Calculated properties

| Formula | Case | Functional | Remark | Ligand uptake energy (negative = exothermic) [eV] |
|---|---|---|---|---|
| (0001) surface of fluorinated α-Al2O3, 10.2 F atoms/nm² | reaction Al(acac)2* + F* + Sn(acac)2(g) → Al(acac)3* + SnF(acac)(g) at a top Al atom (originally bonded to 3 F and 3 O), on a reconstructed surface, cell area 1.37 nm² | r2SCAN+rVV10 | not checked against measurements; a state may be metastable; crowded by its periodic images; the starting site has a lower form; the surface has many rebuilt forms, and lower ones may exist | -0.06 |